Simulation summary

| formula | symmetry | system | functional | result |
|---|---|---|---|---|
| RuC4O4 | Ibam, orthorhombic | - | HSE06 | calculated band gap Eg 3.11 eV |
| Ba2AgAu3Sn4 | P-4m2, tetragonal | 119Sn Mössbauer effect | r2SCAN | mean isomer shift δ with respect to CaSnO3 or SnO2 2.10 mm/s |
| Ca6EuO(PO4)4 | R-3m, rhombohedral | - | r2SCAN | Eu atomic magnetic moment μ(Eu) 6.88 Bohr magnetons |
| In4SbSe3 | I4/mmm, tetragonal | - | r²SCAN+rVV10 | unscreened free-electron (Drude) plasma energy 5.60 eV; minimum unscreened ħω_p over polarizations 5.54 eV; lowest-energy plasmon 14.51 eV; solar absorptivity of the opaque material 46 %; visible light transmittance of a 10 nm film 39 %; spectral extent of optical hyperbolicity 0.00 eV |
| La8Ag2Au | C2/m, monoclinic | - | r2SCAN | reflectance at 450 nm 63 %; reflectance at 550 nm 68 %; reflectance at 633 nm 69 %; reflectance at 650 nm 68 % |
| Sc3PtO | Cmcm, orthorhombic | - | r2SCAN | V/N 16.5 Å3/atom |
| La8MgAl2 | Immm, orthorhombic | - | r2SCAN | interband ε2 at 0.5 eV 90; interband ε2 at 0.75 eV 63; interband ε2 at 1 eV 52; interband ε2 at 1.25 eV 40; interband ε2 at 1.5 eV 35; interband ε2 at 2 eV 24 |
| K2NaIrCl6 | I4/m | - | r²SCAN+rVV10 | convex hull distance ΔE_hull 17 meV per atom; cohesive energy (E_coh) 3.50 eV/atom; D_calc 3.44 g/cm³; formation energy E_f calculated with spin–orbit coupling (SOC) -1.666 eV/atom |